Calculated properties

[HSE06] intermetallic Zr4CoAg (110) surface (P4/mmm), 6.8 Å thin film (remark: doubtful: the cells may be in different spin or electronic states, so their differences needn't come from the stated change): net spin moment = 0.20 μ_B/atom
[LDA] CoCrP2 (P21/m), (010) surface, 7.7 Å film: net spin moment = 0.14 μ_B/atom
[r2SCAN] intermetallic MoRh2Co (100) surface (I4/mmm), 5.6 Å thin film: net spin moment = 0.62 μ_B/atom
[PBEsol] intermetallic CoPt (110) surface (I4_1/amd), 9.2 Å thin film: net spin moment = 1.17 μ_B/atom